Calculated properties

Q: What does the Bethe-Salpeter equation (on r2SCAN's bands) give for Bi2TaNbO8 in C2, no. 5?
A: The Bethe-Salpeter binding energy E_b of the first singlet exciton is 0.331 eV, the energy separation from S_1 to the first bright excitonic state is 0.000 meV, the total oscillator strength of the lowest bright exciton is 2.14 per nm³ and the oscillator strength of the first bright exciton along its strongest polarization direction is 6.4 per nm³.

Task: estimate the the Bethe-Salpeter equation (on r2SCAN's bands) result for AlSnO(BO3) in Pnma.
Answer: Bethe-Salpeter binding energy E_b of the first singlet exciton 0.483 eV, energy separation from S_1 to the first bright excitonic state 235 meV, offset above S_1 of the lowest singlet exciton that is not optically dark 235 meV, total oscillator strength of the lowest bright exciton 4.94 per nm³, oscillator strength of the first bright exciton along its strongest polarization direction 14.8 per nm³ and singlet–triplet energy gap ΔE_ST 492.4 meV

Q: What does the Bethe-Salpeter equation (on r2SCAN's bands) give for LiIn2SbO6 in Pmn21, no. 31?
A: The Bethe-Salpeter binding energy E_b of the first singlet exciton is 0.275 eV, the offset above S_1 of the lowest singlet exciton that is not optically dark is 0.000 meV and the singlet–triplet energy gap ΔE_ST is 25.8 meV.

Task: estimate the the Bethe-Salpeter equation (on r2SCAN's bands) result for Cs2RbBiCl6 in R-3, no. 148 (gap: HSE06).
Answer: Bethe-Salpeter binding energy E_b of the first singlet exciton 1.464 eV, energy separation from S_1 to the first bright excitonic state 0.000 meV, offset above S_1 of the lowest singlet exciton that is not optically dark 0.000 meV, total oscillator strength of the lowest bright exciton 0.82 per nm³, oscillator strength of the first bright exciton along its strongest polarization direction 2.5 per nm³ and singlet–triplet energy gap ΔE_ST 795.3 meV

Task: estimate the the Bethe-Salpeter equation (on r2SCAN's bands) result for Hf2TiSiO8 in I-4m2, no. 119 (gap: G0W0).
Answer: Bethe-Salpeter binding energy E_b of the first singlet exciton 0.798 eV, energy separation from S_1 to the first bright excitonic state 0.000 meV, offset above S_1 of the lowest singlet exciton that is not optically dark 0.000 meV, total oscillator strength of the lowest bright exciton 1.01 per nm³, oscillator strength of the first bright exciton along its strongest polarization direction 3.0 per nm³ and singlet–triplet energy gap ΔE_ST 262.7 meV

Q: What does the Bethe-Salpeter equation (on r2SCAN's bands) give for PdMo2O7 in C2, no. 5?
A: The Bethe-Salpeter binding energy E_b of the first singlet exciton is 1.682 eV, the energy separation from S_1 to the first bright excitonic state is 418 meV, the total oscillator strength of the lowest bright exciton is 0.13 per nm³, the oscillator strength of the first bright exciton along its strongest polarization direction is 0.4 per nm³ and the singlet–triplet energy gap ΔE_ST is 414.9 meV.

Task: estimate the the Bethe-Salpeter equation (on r2SCAN's bands) result for AgNO3 in R3c.
Answer: Bethe-Salpeter binding energy E_b of the first singlet exciton 1.520 eV, energy separation from S_1 to the first bright excitonic state 464 meV, total oscillator strength of the lowest bright exciton 0.12 per nm³, oscillator strength of the first bright exciton along its strongest polarization direction 0.2 per nm³ and singlet–triplet energy gap ΔE_ST 331.6 meV

Task: estimate the the Bethe-Salpeter equation (on r2SCAN's bands) result for Sr(HF2)2 in P4/mmm, no. 123 (gap: G0W0).
Answer: Bethe-Salpeter binding energy E_b of the first singlet exciton 1.994 eV, energy separation from S_1 to the first bright excitonic state 492 meV, offset above S_1 of the lowest singlet exciton that is not optically dark 492 meV, total oscillator strength of the lowest bright exciton 3.67 per nm³, oscillator strength of the first bright exciton along its strongest polarization direction 11.0 per nm³ and singlet–triplet energy gap ΔE_ST 238.3 meV